| formula | symmetry | case | functional | remark | result |
|---|---|---|---|---|---|
| hydroxylated (101) face of α-cristobalite SiO2 with 4.9 OH nm⁻² present as single silanols | - | band of the rock of CH2 bonded to C and O (mixed with the bend of OH bonded to C and Hf; skeletal bend at OH bonded to C and Hf; the 3rd highest in wavenumber of 3 such; one mode per cell) at the reacting site after the step O-HfCl3* + glycol → O-HfCl2(OCH2CH2OH)* + HCl (earlier: HfCl4 binds at O-H and loses Cl as HCl), lateral cell size 1.6 nm² | rev-vdW-DF2 | not checked against measurements; the product may have lower forms | IR intensity per cell from the dynamic dipole normal to the surface 1.0 km/mol |
| HfO2/SiO2 on Si0.75Ge0.25(001) strained to Si | - | Si atom (bonded to 3 Si at 2.31 to 2.33 Å and 1 Ge at 2.37 Å; 4.0 Å from the defect's centre; 6.0 Å into the Si0.75Ge0.25 from the Si0.75Ge0.25/SiO2 interface at the channel's upper face) at C on Si's site with added H (charge 0; spin moment 1 μB; 3.1 Å into the Si0.75Ge0.25 from the Si0.75Ge0.25/SiO2 interface at the channel's upper face) in a stack | PBEsol ΔSCF on HSE06 geometries | atoms' shifts narrowly missed their lab check; one small model of the interface; the alloy is an ordered stand-in; the mean of any spin-split line; the frozen core made Si's shifts 12% too large in test molecules | Si 2p XPS chemical shift relative to the average binding energy inside defect-free Si0.75Ge0.25 -0.16 eV |
| gas-phase dissociative ionization e⁻ + SbMe2(NEtMe) → SbMe2 + NEtMe⁺ (rearranged) + 2 e⁻ | - | - | B2GP-PLYP-D3(BJ)//ωB97X-D3(BJ) | not checked against measurements | minimum energy thermochemically required for the reaction at 0 K 7.40 eV |
| cubic BAs | - | germanium substitutional on boron, most stable configuration of each charge state | HSE06 hybrid DFT | not checked against measurements | elastic dipole P at charge +1, Fermi level at the valence band maximum, with Pij = P δij (positive for expansion of the host) 14.7 eV |
| CH on Se's site in free-standing monolayer 1T-HfSe2 | - | - | HSE06 hybrid DFT | such sites, shapes and spins missed their lab check | overall spin moment when the charge is +1 0.0 μ_B; overall spin moment when the charge is -1 0.0 μ_B |
| equilibrium between [Sc(C3H2O4)(H2O)4]⁺ + H2O and [Sc(C3H2O4)(OH)(H2O)4] + H⁺ in water | - | ligand, in any protonation state: malonate | PBE0-D3(BJ)/SMD//B3LYP-D4 with no outer waters and a literature proton hydration energy | the same calculation in ωB97M-V/SMD missed its lab check; the method's mean absolute error on like measurements is 4.1 log units | −log₁₀ Ka (T = 25 °C) 7.8 |
| gas-phase dissociation PMe2(NiPr2)⁺ → PMe2 + NiPr2⁺ (rearranged) | - | - | ωB97M-V//ωB97X-D3(BJ) | not checked against measurements | dissociation energy at 0 K 0.52 eV |
| amorphous Ga-Zn mixed oxide with a molar Ga-to-Zn ratio of 1:5 | - | O atom (neighbours Zn at 1.84 Å (which has 3 O), Zn at 1.89 Å (4 O), Zn at 1.94 Å (4 O); 2.89 Å from the defect) at an O vacancy (charge 0; the missing O was bonded to 1 Ga and 2 Zn; nearest metals Ga at 1.6 Å, Zn at 1.7 Å, Zn at 2.4 Å, Zn at 2.8 Å and Zn at 2.8 Å), broadening of 1 eV, energy axis shifted so the ZnO peak matches experiment | LAK with a full core hole on r2SCAN geometries | not checked against measurements; a learned potential made the glass | X-ray absorption cross-section σ at O K-edge peak 1 of 2 0.73 Mb; O K-edge absorption cross section at the 2nd of 2 peaks 0.88 Mb |
| elementary step H2O* → OH* + H* on PF3-covered Ir(111) with 2.9 preadsorbed PF3 per nm² | - | simulation cell of 1.03 nm² in the surface plane | rev-vdW-DF2 | not checked against measurements | ΔE of reaction with adsorbates at infinite separation 0.28 eV |
| fully strained Si on Si0.75Ge0.25(001) | - | Si atom (bonded to 1 H at 1.70 Å and 4 Si at 2.35 to 2.54 Å; bonded to the added H; 0.9 Å into the Si from the interface) at interstitial H (charge -1; 1.9 Å into the Si from the interface) in a stack | PBEsol ΔSCF on HSE06 geometries | atoms' shifts narrowly missed their lab check; one small model of the interface; the frozen core made Si's shifts 12% too large in test molecules; includes this model's interface dipole | Si 2p XPS chemical shift relative to the average binding energy inside defect-free Si0.75Ge0.25 -0.38 eV; initial-state contribution to the Si 2p core-level shift relative to the mean line position inside defect-free Si0.75Ge0.25 -0.42 eV; final-state shift ΔE_fin(Si 2p) relative to the defect-free Si0.75Ge0.25 interior mean 0.04 eV |
| polar Pca2₁ ZrO2 with cation-site fractions of 3.12% Ba and 6.25% Ta | - | zero stress, single Zr29Ta2BaO64 SQS, homogeneous polarization switching via the tetragonal phase | DFT (PBEsol) | not checked against measurements | ferroelectric switching barrier 43.4 meV per formula unit; energy difference between the reversed and initial states at fixed dopant positions -5.7 meV per formula unit; c-axis spontaneous polarization, half the polarization change on switching 54.2 μC/cm2 |
| glassy Si4O5N2 | - | reaction Si-O + H2 → Si-H + H-O of one molecule with one Si-O bond, bond with min. ETS among those tested | rev-vdW-DF2 on r2SCAN+rVV10 geometries | barely checked against measurements; a learned potential made the glass; probably about 0.2 eV too low, to judge by coupled cluster on molecules | barrier height from the molecule's lowest-energy configuration adjacent to the bond 0.83 eV |
| Si substituting for Ti at the Σ5 (310)[001] symmetric tilt grain boundary in rock-salt TiN | - | substituting for Ti 3.3 Å from the boundary plane, one solute atom per 0.57 nm² | r2SCAN meta-GGA | not checked against measurements | ΔE_seg from a substitutional site in bulk TiN (negative = attractive) 0.44 eV |
| a Ge dangling bond (backed by three Ge) near the interface of GeO2 on Ge(001) | - | 1.5 Å into the Ge from interface 2, total charge 0, reaction: Ge-H + H′2 → Ge-H′ + HH′ | HISS + transition-state theory with a kT/h prefactor | one path at one site in one model; more than one step, with one saddle converged; not checked against measurements | order of magnitude, log10(k/s⁻¹), of the forward rate with zero-point vibrational energy correction at 125 °C -14.6; order of magnitude, log10(k/s⁻¹), of the forward rate with zero-point vibrational energy correction at 400 °C -3.1; log10 of the ZPE-corrected reverse rate constant in s⁻¹ at 125 °C -14.7; log10 of the ZPE-corrected reverse rate constant in s⁻¹ at 400 °C -3.2 |
| wurtzite AlN | No. 186 | rhenium substitutional on aluminum, spin magnetic moments of 4 and 5 μB in charge states 0 and -1, respectively, metastable in charge state 0 | HSE06 hybrid DFT | such energies were too low in their lab check | vertical emission energy for radiative electron capture at charge state 0 0.71 eV; E_opt (vertical), electron photoionization to the conduction band from charge -1 2.50 eV; vertical emission energy for radiative hole capture at charge state -1 3.09 eV; E_abs for hole photoemission to the valence band from q = 0 (vertical) 4.89 eV |
| gas-phase abstraction Rh(EtCp)(cod) + OH → Rh(cyclo[C(CHCH3)CHCHCHCH])(cod) + H2O | - | cod: 1,5-cyclooctadiene | ωB97X-D3(BJ) | - | length of the newly formed O–H bond in the second product 0.96 Å; MBO(O–H) for the new bond in the second product 1.00; partial atomic charge of oxygen in the second product (Hirshfeld method) -0.33 e |
| α-Al2O3 | R-3c | F on O's site, net spin 1 μB at charge 0 and 0 μB at charge -1 | HISS | one charge is never the lowest (negative U); it has rearranged away from the named sites; this method missed its lab check | (0/1-) thermodynamic transition level above the valence band edge 7.81 eV; (0/1-) thermodynamic transition level below the conduction band edge 1.63 eV |
| beryllium- and tin-codoped wurtzite AlN, with 25% and 25% of cation sites occupied, respectively | - | stress-free, one Al24Be12Sn12N48 SQS, homogeneous ferroelectric reversal along the path through the layered-hexagonal nonpolar reference | DFT (PBEsol) | not checked against measurements | ferroelectric switching barrier 280.1 meV per formula unit; energy difference between the reversed and initial states at fixed dopant positions 8.3 meV per formula unit; c-axis spontaneous polarization, half the polarization change on switching 131.9 μC/cm2 |
| bare Ge(100), with buckled dimers (p(2×2)) | - | C atom (in C6H18HfN3; bonded to 3 H and N; C-N 1.46 Å; one of 4 alike) of the adsorbed product of the step Hf(NMe2)3* → Hf(NMe2)2* + NMe2* (earlier: Hf(NMe2)4 dissociates at its bond to NMe2), coverage 0.78 per nm² | r2SCAN on r2SCAN+rVV10 geometries | the product may have lower forms | ground-state Bader charge of C 0.34 e; net Bader charge of the core-ionized carbon atom, core-hole charge included -0.78 e; ΔN_Bader of the adsorbate (core-hole state minus ground state, overestimates charge transfer) 0.30; spread of the C 1s initial-state shifts across like atoms (highest minus lowest) 0.42 eV |
| aqueous cleavage of the Si-O bond of Si(OH)3-OB(OH)3⁻ (a cluster model of borosilicate glass) by two HF | - | explicit solvation by 3 extra waters, 1 molar etchant in preassociated form, associative channel | ωB97M-V/C-PCM//B3LYP-D4 | this method missed its lab check | Gibbs free energy change from the separated reactants to the product complex at 25 °C -30.3 kJ mol⁻¹ |
| TS of the silylation WOF4(g) + SiH2Cl2(g) → WO(SiHCl2)F3(g) + HF(g) | - | on the singlet potential energy surface | ωB97X-V | - | modulus of the imaginary frequency ω‡ 1178 cm^-1; bond length d_W–H of the additional bond between the two reacting species 1.99 Å; order of the additional tungsten-hydrogen bond between the two reacting species from Mayer analysis 0.20; Hirshfeld charge of the first reactant fragment -0.10 e |
| non-crystalline Ga2O3 | - | O atom (bonded to 3 Ga; 3.56 Å from the defect) at interstitial H (charge -1; as a hydroxyl; nearest metals Ga at 2.5 Å, Ga at 2.5 Å, Ga at 2.8 Å, Ga at 2.9 Å and Ga at 3.1 Å) | LAK on r2SCAN geometries | such values missed their lab check; a learned potential made the glass; metals trap two of the electrons | ¹⁷O quadrupole coupling constant (C_Q) 5.64 MHz |
| In0.5Ga0.5As(110) (clean surface) | - | C atom (bonded to H, N and C; one of 2 alike) of intact adsorbed pyridine, adsorbate coverage of 0.69 per nm² | r2SCAN ΔSCF on r2SCAN+rVV10 geometries | its lab check passed, but had no case like this; the alloy is an ordered stand-in; less sure, as electrons probably drifted into a level that the hole pulls down | EB(C 1s) (adsorbate-free surface E_vac = 0, calibrated to one experimental line) 290.89 eV |
| monoclinic (P21/c) Hf0.5Zr0.5O2 with Al on 3.12% of the cation sites and H on 1.56% of the anion sites | - | stress-free, one quasi-random Zr16Hf15AlO63H cell | HSE06 hybrid DFT | - | mean static dielectric constant at fixed strain 17.7; smallest principal value of εr^S (static) 15.0; intermediate principal value of the clamped static dielectric tensor 18.4; largest principal static dielectric constant at fixed strain 19.8 |
| Ru2Al3 | No. 139 | vacancy-mediated migration of sodium, replacing ruthenium, with a ruthenium-site vacancy as its partner | RPBE on r2SCAN geometries | not checked against measurements; an upper bound; activation energies built on it missed their lab check | migration energy in the (001) plane 3.17 eV; upper bound on the migration barrier for three-dimensional diffusion 6.22 eV; maximum saddle-point energy of the dopant-moving jumps, with the lowest dopant–vacancy pair as zero 1.57 eV |
| zincblende Ge0.5Si0.5 | - | gold substitutional on silicon, ordered host, 1×10²⁰ defects per cm³ in charge state +1, excluding free-carrier scattering | PBEsol (partly with r2SCAN force constants) + T-matrix and Boltzmann transport | the same calculation in r2SCAN missed its lab check on dopants that give free carriers; rough, as its electronic state depends on the k-points; the real, disordered material conducts heat much less well; the force constants are rough | LTC at 300 K with the defect modelled solely by its mass difference ΔM 39.5 W/m·K; lattice thermal conductivity κL at 300 K including only the force-constant perturbation of the defect 22.3 W/m·K |
| uncoated wurtzite-phase ZnO (10-10) | - | ordered monolayer of the thiol C11H24S (R-SH → RS* + H*, R = undecyl, H* on a surface anion), packing density 4.47 molecules/nm², 3 per supercell | optB88-vdW on rev-vdW-DF2 geometries | this kind of calculation missed its lab check; such changes were mostly too negative | change in work function after coating, taken as the vacuum-level step with band bending neglected -0.83 eV |
| amorphous In-Ga mixed oxide with a molar In-to-Ga ratio of 1:2 | - | Ga atom (neighbours O at 1.87, 1.88, 1.92, 1.97 and 2.06 Å; nearest metal Ga at 2.87 Å; 2.35 Å from the defect) at interstitial H (charge +1; as a hydroxyl; nearest metals Ga at 2.3 Å, Ga at 2.4 Å, In at 2.8 Å, Ga at 3.0 Å and Ga at 3.0 Å) | LAK ΔSCF on r2SCAN geometries | not checked against measurements; a learned potential made the glass; without the cell's charged background, about 0.2 eV higher per unit of positive charge | Ga 2p binding energy relative to the average for gallium in the defect-free film 0.34 eV |
| H-containing amorphous SiBCN (8 at.% H, simulated as Si28B24N54C8H10) | - | one NO molecule | transition-state theory on r2SCAN on r2SCAN+rVV10 geometries | not checked against measurements; the glass is a bond-switching model; the search can miss sites where the gas takes an electron or reacts; for the intact gas, which may also react with the glass; may be too low, as a cell with no path isn't counted; uncertain by an order of magnitude or more; a real film may be far more permeable; in some cells what the saddle joins is unconfirmed, or the barrier is only a lower bound for its path, or the top is approximate, as no saddle converged | log10 permeability in mol/(m s Pa) at 200 °C (dilute-gas limit, median of 4 cells) -26.8; log10 permeability in mol/(m s Pa) at 400 °C (dilute-gas limit, median of 4 cells) -23.4 |
| Ti2CN | No. 141 | vacancy-mediated migration of sodium, ordered-alloy cell, substitutional defect at Ti as a complex with a Ti monovacancy | r2SCAN meta-GGA | this method missed its lab check | activation energy of diffusion at a fixed vacancy concentration 4.19 eV |
| cubic Y2O3 | No. 206 | vacancy–germanium defect pair (Vac_O–Ge_Y), charge 0, spin 1/2, on the Y site with 6 O at a mean 2.28 Å, about C1 symmetry, nucleus: Y with 5 O at 2.17 to 2.31 Å, 3.71 Å from the atom with the most spin | PBEsol on HSE06 geometries | this charge is never the stable one | atomic spin population (Voronoi partitioning) 0.098 electrons |
| MoSi2 | No. 139 | unsupported (110) film with a thickness of 2.94 nm, made, 13 layers of atoms, upper face decorated with ordered hydrogen adatoms at an areal density of 5.6 nm⁻² | r2SCAN meta-GGA | - | vertical distance of hydrogen above the slab's uppermost atom 1.68 Å; smallest H adatom–Mo nearest-neighbour separation 1.74 Å |